First-principles data

MoSi2-type Au2Al [I4/mmm], (100) surface, 8.3 Å film
functional: r2SCAN meta-GGA
surface energy: 1.26 J/m2

CdCuSi2P4 [I-4]
functional: HSE06 hybrid DFT
density of states within about 0.4 eV of the Fermi level: 0.377 states/eV per atom

V3CrMoAl [I4/mmm]
functional: r2SCAN meta-GGA
energy of formation: -0.11 eV/atom

Pd3Se4 [C2/m], (110) surface, 10.9 Å film
functional: HSE12s
calculated band gap: 0.00 eV

W2TiSiC4 [P3m1], (11-20) surface, 8.0 Å film
functional: HSE06 hybrid DFT
calculated smallest direct gap: 0.370 eV

VCu7Ru [Imm2]
functional: GGA-PBEsol
density of states within about 0.4 eV of the Fermi level: 0.545 states/eV per atom
energy of mixing from VRu8 and VCu8 in the I4/mmm structure: -7.808 meV/atom

Rb2VF4 [I4/mmm], neutral rubidium-site vacancy, 28-atom cell
functional: DD-PBE0
remark: doubtful
calculated widest gap near the Fermi level: 1.740 eV

Ir3Zn [P-6m2], (11-20) surface, 4.1 Å film
functional: GGA-PBEsol
mean distance to the nearest neighbour: 2.512 Å
distance between the film's outermost nuclei: 2.795 Å
shortest distance between two atoms: 2.461 Å

NbW2Mo [Immm], (010) surface, 4.5 Å film
functional: MACE-MPA-0 (machine-learned potential)
surface energy: 2.73 J/m2

La2RuAgC [P4/mmm], neutral lanthanum self-interstitial, 30-atom cell
functional: HSE06 hybrid DFT
density of states within about 0.4 eV of the Fermi level: 0.471 states/eV per atom

CaIn2As2O7 [R32], Bi substituting for As, 1 in 6
functional: DFT-LDA
remark: doubtful: it includes the strain energy of another functional's geometry
substitution energy: -0.22 eV

TiTa2Ru4Al(11-20) surface [R-3m], 10.9 Å film
functional: r2SCAN meta-GGA
density of states within about 0.2 eV of the Fermi level: 0.468 states/eV per atom

2H-gallium monosulfide, germanium replacing gallium, 1 in 16
functional: r²SCAN+D3(BJ)
calculated widest gap near the Fermi level: 1.015 eV
calculated gap between filled and empty levels: 0.000 eV
measured: undoped GaS (P63/mmc): band gap = 2.5 eV

Rb2Sb2Al2O7 [P-3m1], Cl substituting for O (5-fold site), 1 in 14
functional: MS-B86bl
net spin moment of the cell: 1 μB
largest spin moment on one atom: 0.298 μB

Li2CaHfF8 [I-4], zinc replacing lithium (site 2 of 2), 1 in 4
functional: r²SCAN+rVV10
net spin moment of the cell: 1 μB
largest spin moment on one atom: 0.271 μB

MgVGe [P4/nmm]
functional: r2SCAN meta-GGA
density of states within about 0.4 eV of the Fermi level: 0.527 states/eV per atom